methyl-functionalized amorphous SiO2 (model of SiOCH) with 2.8 Si-CH3/nm² and 1.4 OH/nm², NH3 adsorbed on a full inhibitor layer of acetic acid (bound by AcOH + OH* → C2H3O2* + H2O; 0.7 per nm²), 1.45 nm² cell, gas at 10 Pa | transition-state theory on ωB97M-V//r2SCAN+rVV10 (remark: r2SCAN+rVV10 missed its lab check on layers' densities and losses; one patch of a glass that a learned potential made; the slab may have a lower form) | log10 θeq of the intact molecule at 250 °C, neglecting reactions -10.4